{"compound": "Cu2NiSiS3Te", "space_group": "Cm, No. 8", "method": "PET-OMat-S (machine-learned potential)", "lowest optical phonon at the zone centre (negative if imaginary) [cm⁻¹]": 60.84}
{"compound": "Ga5P2As2Sb", "space_group": "I-4m2", "method": "r2SCAN meta-GGA", "hole mass (harmonic mean over directions) [m_e]": 0.151}
{"compound": "MgTi2O4", "space_group": "Fd-3m", "system": "+2% uniaxial strain along [001], other dimensions held", "method": "HSE06 hybrid DFT", "density of states within about 0.4 eV of the Fermi level [states/eV per atom]": 0.339, "energy relative to the unstrained cell [meV/atom]": 3.301, "uniaxial stress, positive in tension [GPa]": 4.925}
{"compound": "Sr3Al2As3P", "space_group": "C2, No. 5", "system": "-1.2% axial strain in the [100] direction", "method": "HSE06 hybrid DFT", "volume [Å³/atom]": 26.3}